We ran mBEEF on B$_{\mathrm{i}}^{0}$ in hexagonal SrNi$_3$Si$_2$ [P6$_3$/mmc] (36-atom cell) and found that its electronic density of states near the Fermi level (within about 0.4 eV) is 0.451 states/eV per atom.